clean Si(100)-p(2×2) asymmetric-dimer surface after addition of 16.9 F/nm², one impact of a neutral 25 eV Ar atom, θ_i = 0°, aimed at a spot 0.1 Å from the highest-lying Si atom, trajectory line 1.43 Å from F lying 0.7 Å above the top and 1.53 Å from F lying 0.7 Å above the top, T = 0 K, evaluated at the force maximum on the projectile
functional: r²SCAN molecular dynamics
remark: one trajectory, not a mean
F_net on the projectile: 41.0 eV/Å
d(projectile–nearest Si): 1.57 Å
depth z of the projectile (z = 0 at the topmost host atom, z > 0 below): -1.48 Å

hexagonal GaN, Fe replacing Ga complexed with Sn replacing Ga, charge +1, spin 5/2, about Cs symmetry, nucleus: Ga with 4 N at 1.95 Å, 3.18 Å from the atom with the most spin
functional: HSE06
remark: the isotropic part lacks core polarization
⁶⁹Ga principal hyperfine coupling constant (smallest in magnitude): 3.26 MHz
middle principal value of A(⁶⁹Ga) by magnitude: 3.96 MHz
largest-magnitude principal value of the ⁶⁹Ga hyperfine tensor: 7.05 MHz

bare Ge(100), with buckled dimers (p(2×2)), C atom (in C5H5; bonded to H and 2 C, and to Ge of the surface) of the adsorbed product of the step MgCp2 → Mg(C5H5)* + C5H5*, coverage 0.78 per nm²
functional: HSE06 ΔSCF on r²SCAN+rVV10 geometries
remark: its lab check passed, but had no case like this; the product may have lower forms
binding energy E_b of the carbon 1s level with respect to the vacuum level of the surface without adsorbates (calibrated to one measured line): 289.41 eV

Au (Fm3̄m), substrate-free layer, 1.19 nm thick, parallel to the (111) plane, 5-atomic-layer slab, ordered N adsorption on the top side at a coverage of 6.8 × 10¹⁴ atoms/cm², conduction along [101̄] at 300 K
functional: PBEsol on rescaled r²SCAN geometries
remark: not checked against measurements
width-normalised ballistic conductance for a chemical potential shift of -0.2 eV: 8.37 G₀/nm
width-normalised ballistic conductance for a chemical potential shift of -0.1 eV: 8.68 G₀/nm
width-normalised ballistic conductance for a chemical potential shift of +0.1 eV: 8.32 G₀/nm
width-normalised ballistic conductance for a chemical potential shift of +0.2 eV: 7.88 G₀/nm

substitutional B at the C site near the interface between SiO₂ and the polar faces of 4H-SiC, 1.3 Å into the 4H-SiC from interface 1, the Si face, (0001), of 4H-SiC against SiO2, at a site bonded to 4 Si, Fermi level at the VBM of 4H-SiC, against α-rhombohedral B and graphite
functional: r²SCAN
remark: one site in one model; not checked against measurements
formation energy (q = 0): 2.36 eV
formation energy (q = -1): 2.78 eV

reaction MoH2(Cp)* → MoH(Cp)* + H* on Mo/Si-terminated tetragonal MoSi2(110)
functional: RPBE//rev-vdW-DF2
activation energy (E_a) relative to the adsorbed reactant state: 0.36 eV

β-Si3N4(0001) with 6.0 NH2 and 6.0 NH per nm², reaction N-Ti(NMe2)3* + N2H4 → N-Ti(NMe2)2(NHNH2)* + HNMe2 (co-reactant's ligand exchange; following N-H* + Ti(NMe2)4 → N-Ti(NMe2)3* + HNMe2; the grafted Ti is bonded to one NH of the surface), 1.50 nm² cell
functional: HSE06-D3(BJ)//r²SCAN+rVV10
remark: not checked against measurements
reactant adsorption energy (negative if bound): -0.57 eV
overall reaction energy ΔE (isolated reactants → isolated products): -0.05 eV
overall reaction energy at the most favourable site found (isolated reactants → isolated products): -0.37 eV
reaction energy ΔE from non-interacting reactants to adsorbed products, desorption not included: 0.11 eV
gaseous product desorption energy: -0.16 eV

hydrogen interstitial (H_i) in amorphous In-Sn oxide with In:Sn = 5:1, average of 4 sites, each surrounded by 1 In + 1 Sn
functional: HSE06
remark: a learned potential made the glass; probably too shallow; leaves out levels buried in the valence band
occupied KS level of H measured from the conduction-band minimum, q = -1: -1.41 eV

zinc-blende ZnSe (F-43m), interstitial Au, with the pure elements as reservoirs
functional: rev-vdW-DF2 with HSE06 band edges
remark: a lower state may be missing; not checked against measurements
formation energy with the Fermi level at midgap: 2.13 eV
lowest-formation-energy charge state at midgap: 1 e

NbN (P6̄m2), In replacing Nb, chemical potentials bounded by the elemental phases or spontaneous vacancy formation, competing compounds not considered
functional: RPBE on r²SCAN geometries
remark: not checked against measurements
dissolution energy of In from bulk In (Nb-rich): 5.01 eV
dissolution energy of In from bulk In (N-rich): 3.10 eV

rutile SnO₂, Zn replacing Sn, charge +1, spin 3/2, about Cs symmetry, nucleus: Sn with 6 O at 2.06 to 2.09 Å, 4.24 Å from the atom with the most spin, mean of 2 alike
functional: HSE06
remark: a lower, rearranged state exists; the isotropic part lacks core polarization
¹¹⁹Sn isotropic hyperfine parameter: 7.76 MHz
anisotropic part (A∥ − a)/2 of the ¹¹⁹Sn hyperfine interaction: -0.40 MHz

monoclinic HfO₂, Nb replacing Hf complexed with Sc replacing Hf, global-minimum configuration found for each charge state
functional: DD-r²SCAN
remark: not checked against measurements
relaxation volume in charge state -1 with the Fermi level at the valence band maximum: 0.4 Å^3
V_rel (q = -1, E_F = CBM): -0.8 Å^3